{"formula": "Zn2MgSi2O7", "sg": "P-421m", "xc": "PBEsol", "wavenumber of the lowest-lying optical phonon at the Brillouin zone centre (negative if imaginary) [cm⁻¹]": -183.4, "⟨ε_∞⟩": 3.333, "mean long-wavelength refractive index": 1.826, "birefringence n_∥ − n_⊥ relative to the optic axis": -0.009}
{"formula": "La4AsP2Se", "sg": "P2/m", "xc": "HSE06", "wavenumber of the lowest-lying optical phonon at the Brillouin zone centre (negative if imaginary) [cm⁻¹]": 86.95}